When PdSb2 (palladium diantimonide) in C2/c is calculated with r2SCAN meta-GGA (remark: doubtful: it includes the strain energy of another functional's geometry), the formation energy is -0.26 eV/atom.

When B2 CoFe is calculated with revTPSS, the formation energy is -0.09 eV/atom.

When VTa2CN2 in P3m1 is calculated with SCAN (remark: doubtful: it includes the strain energy of another functional's geometry), the formation energy is -0.93 eV/atom.

When Cd2I6Zn in P-3m1 is calculated with PBE+D3(BJ), the formation energy is -0.82 eV/atom.

We ran DFT (PBE) on ordered In0.5Ga0.5P in Pmc21 and found that its formation energy is -0.30 eV/atom.

We ran MACE-MPA-0 (machine-learned potential) on ZnFeCr4S8 in F-43m (remark: not the ground state) and found that its formation energy is -0.64 eV/atom.

We ran DFT (PBE) on O8RhSr4Ta in C2/m (remark: doubtful: it includes the strain energy of another functional's geometry) and found that its formation energy is -2.75 eV/atom.

When TiNbN2 in P4/mmm is calculated with LAK (remark: doubtful: it includes the strain energy of another functional's geometry), the formation energy is -1.42 eV/atom.

We ran DFT-LDA on Hg2MgS2Se in P3m1 and found that its formation energy is -0.64 eV/atom.

We ran PET-OMat-S (machine-learned potential) on MgMnSe2 in P-4m2 and found that its formation energy is -0.83 eV/atom.

We ran DFT (PBE) on Li2S7SrTa2 in I4/mmm and found that its formation energy is -1.14 eV/atom.

When Sr2HfTaO6 in P4/mmm is calculated with DFT (PBEsol) (remark: doubtful: it includes the strain energy of another functional's geometry), the formation energy is -3.14 eV/atom.

When NbReSSe3 in P3m1 is calculated with DFT (PBE) (remark: doubtful: it includes the strain energy of another functional's geometry), the formation energy is -0.50 eV/atom.

When Cs2Ge3I9Rb in P-3m1 is calculated with DFT (PBE), the formation energy is -0.94 eV/atom.

When C4HfNb2V in R3m is calculated with r2SCAN meta-GGA, the formation energy is -0.76 eV/atom.

When HfSi4Ta3 in Pmm2 is calculated with PET-OMat-S (machine-learned potential), the formation energy is -0.30 eV/atom.

When Ga12Nd4Ni in Im-3m is calculated with DFT (PBE), the formation energy is -0.57 eV/atom.

When FeNaSe2 in C2221 is calculated with DFT (PBEsol), the formation energy is -0.49 eV/atom.

When ordered CdSe0.75Te0.25 in P3m1 is calculated with DFT-LDA, the formation energy is -0.47 eV/atom.

When Eu3P12Sn3Sr11 in R3 is calculated with PBE+U, the formation energy is -0.98 eV/atom.

When C2N3Nb4Zr in R-3m is calculated with DFT (PBE), the formation energy is -0.92 eV/atom.

We ran DFT (PBE) on PbSiP2 in P3m1 (remark: doubtful: it includes the strain energy of another functional's geometry) and found that its formation energy is 0.06 eV/atom.

We ran DFT (PBE) on S5Ta2 in Cmmm and found that its formation energy is -0.71 eV/atom.

In the lab, SnO2 (rutile, P42/mnm) shows a formation enthalpy of -138.8 kcal/mol, or -2.006 eV/atom. We ran SevenNet-l3i5 (machine-learned potential) on α-PbO2-type stannic oxide in Pbcn and found that its formation energy is -1.63 eV/atom.

We ran PET-OMat-S (machine-learned potential) on MoReTe4 in P-6m2 (remark: doubtful: it includes the strain energy of another functional's geometry) and found that its formation energy is -0.05 eV/atom.

We ran DFT (PBE) on AuAgIn6 in R-3m and found that its formation energy is 0.04 eV/atom.

We ran DFT (PBEsol) on Ti3WSi4 in Pmmm and found that its formation energy is -0.46 eV/atom.

We ran DFT (PBEsol) on CoPt3Ge2Si2 in Pm (remark: doubtful: it includes the strain energy of another functional's geometry) and found that its formation energy is -0.56 eV/atom.

We ran SevenNet-l3i5 (machine-learned potential) on HgPSe3 in C2/m (remark: doubtful: it includes the strain energy of another functional's geometry) and found that its formation energy is -0.10 eV/atom.

When ordered Si0.25Ge0.75O2 in C2 is calculated with DFT-LDA (remark: doubtful: it includes the strain energy of another functional's geometry), the formation energy is -2.14 eV/atom.

We ran rSCAN on Bi2Na in Fd-3m (remark: doubtful: it includes the strain energy of another functional's geometry) and found that its formation energy is -0.14 eV/atom.

When HfN8Si5 in I-4 is calculated with rev-vdW-DF2 (remark: doubtful: it includes the strain energy of another functional's geometry), the formation energy is -1.12 eV/atom.